We ran transition-state theory on optB88-vdW//r2SCAN+rVV10 on the reaction C6H17N2Si* → CH2* + C5H15N2Si* at a full inhibitor layer of bis(dimethylamino)dimethylsilane (bound by SiMe2(NMe2)2 → SiC6H17N2* + ½ H2; 1.9 per nm²) on bare Ru(0001) slab (1.57 nm² surface unit cell) (remark: r2SCAN+rVV10 missed its lab check on layers' densities and losses; faster ways of decomposing weren't searched; the product can fall back, so it assumes a further step that takes 1 s; the products may lie far above their lowest places; with estimated vibrations) and found that its log₁₀ of the net reaction rate per surface site (s⁻¹) at 150 °C, side reactions ignored is 3.2, its log₁₀ of the net reaction rate per surface site (s⁻¹) at 250 °C, side reactions ignored is 2.5, its log₁₀ of the net reaction rate per surface site (s⁻¹) at 350 °C, side reactions ignored is 2.0 and its log₁₀ of the net reaction rate per surface site (s⁻¹) at 450 °C, side reactions ignored is 1.6. We ran transition-state theory on optB88-vdW//r2SCAN+rVV10 on the reaction MoO2Cl2 → MoO2Cl* + Cl* at a full inhibitor layer of butanethiol (bound by BuSH + F* → C4H9S* + HF; 4.2 per nm²) on amorphous HfO2 with 6.7 F per nm² (1.19 nm² cell, gas at 10 Pa) (remark: not checked against measurements; from a constrained structure, not a true saddle; one patch of a glass that a learned potential made; other bonds change too; the product can fall back, so it assumes a further step that takes 1 s; the slab has a lower form; with estimated vibrations) and found that its log₁₀ of the net reaction rate per surface site (s⁻¹) at 250 °C, side reactions ignored is -12.7, its log₁₀ of the net reaction rate per surface site (s⁻¹) at 400 °C, side reactions ignored is -12.8 and its log₁₀ of the net reaction rate per surface site (s⁻¹) at 550 °C, side reactions ignored is -12.9. When the reaction HfCl4 → HfCl3* + Cl* on dried amorphous SiO2, with strained, exposed Si and 1.4 free OH per nm² (1.45 nm² cell, gas at 10 Pa) is calculated with transition-state theory on HSE06-D3(BJ)//r2SCAN+rVV10 (remark: r2SCAN+rVV10 missed its lab check on sticking probabilities; one patch of a glass that a learned potential made; other bonds change too; the slab has a lower form; with estimated vibrations), the log₁₀ of the net reaction rate per surface site (s⁻¹) at 150 °C, side reactions ignored is -2.9, the log₁₀ of the net reaction rate per surface site (s⁻¹) at 250 °C, side reactions ignored is 0.1, the log₁₀ of the net reaction rate per surface site (s⁻¹) at 350 °C, side reactions ignored is 1.4 and the log₁₀ of the net reaction rate per surface site (s⁻¹) at 450 °C, side reactions ignored is 1.3. When the reaction Hf(MeCp)2Me2 → Hf(MeCp)Me2* + MeCp* (Hf(MeCp)2Me2 = dimethylbis(methylcyclopentadienyl)hafnium) on bare TiN(100) slab (in-plane cell area 1.78 nm², pressure of the gas 10 Pa) is calculated with transition-state theory on optB88-vdW//r2SCAN+rVV10 (remark: r2SCAN+rVV10 missed its lab check on sticking probabilities; the product can fall back, so it assumes a further step that takes 1 s; with estimated vibrations), the log₁₀ of the net reaction rate per surface site (s⁻¹) at 150 °C, side reactions ignored is -5.5, the log₁₀ of the net reaction rate per surface site (s⁻¹) at 250 °C, side reactions ignored is -7.3, the log₁₀ of the net reaction rate per surface site (s⁻¹) at 350 °C, side reactions ignored is -8.7 and the log₁₀ of the net reaction rate per surface site (s⁻¹) at 450 °C, side reactions ignored is -9.6.